Simulation summary

DFT (LDA) predicts that PdPt3B2 (Pm) (remark: doubtful: it includes the strain energy of another functional's geometry) has an energy of mixing from Pd2B and Pt2B in the Pnnm structure of -14.18 meV/atom.